Simulation summary

When AgCl (Fm-3m) is measured, the formation enthalpy is -127.1 kJ/mol (298 K). B3 AgCl was studied in PET-OMat-S (machine-learned potential), where its formation energy equals -0.6 eV/atom. InAl3Se6 [Cm] was studied in MACE-MPA-0 (machine-learned potential), where its formation energy equals -0.7 eV/atom. Within PET-OMat-S (machine-learned potential), Zn<sub>2</sub>CdPb [F-43m] is found to have a formation energy of 0.2 eV/atom. HgCd<sub>2</sub>SeTe<sub>2</sub> [I-4m2] was studied in PBEsol+D3(BJ), where its formation energy equals -0.2 eV/atom. Within rev-vdW-DF2, Mo<sub>2</sub>SSe<sub>3</sub> [P3m1] is found to have a formation energy of -0.7 eV/atom. Within MACE-MPA-0 (machine-learned potential), BeGeN2 [P-6m2] (remark: doubtful: it includes the strain energy of another functional's geometry) is found to have a formation energy of 0.3 eV/atom. Zn<sub>2</sub>SnSiO<sub>6</sub> [P2<sub>1</sub>/c] was studied in LAK (remark: doubtful: it includes the strain energy of another functional's geometry), where its formation energy equals -2.1 eV/atom. Within PBE, Hg2As3I [C2/c] is found to have a formation energy of -0.1 eV/atom. Within r2SCAN, Ge<sub>2</sub>Ga<sub>2</sub>Te<sub>5</sub> [P-3m1] (remark: doubtful: it includes the strain energy of another functional's geometry) is found to have a formation energy of -0.1 eV/atom. Within PBE, Pb<sub>2</sub>BiNbO<sub>6</sub> [Pmm2] is found to have a formation energy of -1.5 eV/atom. In experiments on BaCO3 (witherite, Pnma), the formation enthalpy is -1210.9 kJ/mol, or -2.51 eV/atom (298 K). Within PBEsol, BaCO<sub>3</sub> [R3m] is found to have a formation energy of -2.3 eV/atom. Nb3Mn3YGe6 [P6mm] was studied in optB86b-vdW (remark: doubtful: it includes the strain energy of another functional's geometry), where its formation energy equals -0.3 eV/atom. K<sub>4</sub>AlTaCl<sub>12</sub> [R-3m] was studied in PET-MAD-S 1.6 (machine-learned potential), where its formation energy equals -2.0 eV/atom. Sc2V2CoCu [P4/mmm] was studied in PBE (remark: doubtful: it includes the strain energy of another functional's geometry), where its formation energy equals 0.0 eV/atom. Cs<sub>2</sub>Pb<sub>2</sub>Cl<sub>3</sub>I<sub>3</sub> [P-4m2] was studied in PBEsol, where its formation energy equals -1.3 eV/atom. TaSi3CGe3 [Pmm2] was studied in PBEsol, where its formation energy equals 0.2 eV/atom.